With r2SCAN+rVV10, we obtain for trigonal Ca3Cu2Ge2P4 (No. 164) an E_form of -0.7 eV atom⁻¹.
With r²SCAN, we obtain for a random alloy of Mo3Si0.5Ga0.5 (No. 223) an E_form of -0.3 eV atom⁻¹.
With r²SCAN, we obtain for monoclinic iron titanium sulfide FeTi4S8 (No. 12) an E_form of -1.4 eV atom⁻¹.
Calculations on pyrophyllite dehydroxylate (Al2O11Si4) with r2SCAN+rVV10 yield an E_form of -3.1 eV atom⁻¹.